With r2SCAN+rVV10, we obtain for a neutral Ge antisite on the Ti site (GeTi) in tetragonal GeNi$_{6}$Ti (P4/mmm, tetragonal) (calculated in a cell of 32 atoms) a density of states within about 0.4 eV of the Fermi energy of 0.629 states/eV per atom. Calculations on a neutral Bi vacancy (VBi) in rhombohedral BiSb$_{2}$Te$_{4}$ (R$\bar{3}$m, rhombohedral) (calculated in a cell of 28 atoms) with HSE06+D3(BJ) yield a density of states within about 0.4 eV of the Fermi energy of 0.206 states/eV per atom. With optB88-vdW, we obtain for a neutral native Y interstitial (Y$_{\mathrm{i}}$) in hexagonal CaPd$_{6}$Y (P$\bar{6}$m2, hexagonal) (calculated in a cell of 24 atoms) a density of states within about 0.4 eV of the Fermi energy of 0.366 states/eV per atom. Calculations on a neutral Zr vacancy (VZr) in orthorhombic InSnZr (Cmcm, orthorhombic) (calculated in a cell of 36 atoms) with GAM yield a density of states within about 0.4 eV of the Fermi energy of 0.486 states/eV per atom.